Computed values

| crystal | symmetry | theory | shortest Fe–Ir bond length [Å] | shortest Fe–Pt bond length [Å] |
|---|---|---|---|---|
| Fe5IrPt4 | Pmmm | r2SCAN | 2.62 | 2.65 |